Simulation summary

formula, symmetry, system, theory, surface energy [J m⁻²]
MnFeB(10-13) surface, P63mc, treated as non-magnetic, GGA-PBEsol, 3.29